DFT results

Task: estimate the r2SCAN+U result for the (210) surface of F6 Mn1 Ni1 Zn1 [P4_2nm, #102].
Answer: surface energy 0.74 J/m2

Q: What does DFT-r2SCAN give for the (111) surface of Ba4 O19 Tc6 [I23, #197]?
A: The surface energy is 0.69 J/m2.

Task: estimate the DFT-r2SCAN result for the (011) surface of Al9 F36 Ga1 Mg1 Ni1 Tl2 [P-1, #2].
Answer: surface energy 0.87 J/m2

Q: What does DFT-r2SCAN give for the (0001) surface of BiTe4I [P3m1]?
A: The surface energy is 0.04 J/m2.

Q: What does DFT-r2SCAN give for the (211) surface of D03-ordered Fe3Co?
A: The surface energy is 2.79 J/m2.

Q: What does r2SCAN+rVV10 give for the (11-26) surface of TiGeCl6 [R3]?
A: The surface energy is 0.22 J/m2.

Task: estimate the r2SCAN+rVV10 result for the (102) surface of Be1 N2 Si1 [P-42c, #112].
Answer: surface energy 3.30 J/m2

Task: estimate the DFT-r2SCAN result for the (11-26) surface of Ge1 O12 Pb4 Zr3 [R3m, #160] (remark: perhaps lowered by a distortion).
Answer: surface energy 0.96 J/m2

Q: What does r2SCAN+rVV10 give for the (01-12) surface of B8AsP [R3m] (remark: may be polar)?
A: The surface energy is 2.59 J/m2.

Task: estimate the DFT-r2SCAN result for the (10-14) surface of LiNO3 [R-3c].
Answer: surface energy 0.21 J/m2

Task: estimate the DFT-r2SCAN result for the (101) surface of AlTi2AsO8 [C222].
Answer: surface energy 0.92 J/m2

Q: What does r2SCAN+rVV10 give for the (31-2) surface of Bi1 S2 [C2/m, #12]?
A: The surface energy is 0.45 J/m2.

Q: What does r2SCAN+rVV10 give for the (110) surface of Lu3Ga5O12 garnet?
A: The surface energy is 2.27 J/m2.

Q: What does r2SCAN+rVV10 give for the (01-12) surface of Hg2 Sn1 [P-3m1, #164] (remark: perhaps lowered by a distortion)?
A: The surface energy is 0.37 J/m2.

Task: estimate the r2SCAN+rVV10 result for the (011) surface of As3 Cu1 Hg1 K2 Si1 [Pm, #6].
Answer: surface energy 0.42 J/m2

Q: What does DFT-r2SCAN give for the (101) surface of La3 Mn4 Sn4 Sr1 [Pm, #6]?
A: The surface energy is 0.79 J/m2.